HISS predicts that a near-interface oxygen interstitial in SiO2/4H-SiC(11-20) (0.8 Å from interface 1 in a-SiO2, bonded to 2 Si for q = +1 and to 2 Si for q = -2) (remark: one site in one model; the defect moves or rebonds away from this site; a charge may be bound only by the small cell; the same calculation in HSE06 missed its lab check) has a transition level above valence band of 4H-SiC (+1/0) of 0.50 eV.